When Cr4MoN5 (P-6m2) is calculated with DFT-LDA, the volume is 8.2 Å3/atom.